Computed values

Sn substituting for Ta in amorphous Ta50N32O18, averaged over sites
functional: r²SCAN
remark: not checked against measurements; a learned potential made the glass; some hops differ from the host atom's; sites were chosen for an easy hop of the host's atom
attractive interaction energy with a neighbouring Ta vacancy (negative if repulsive): 0.28 eV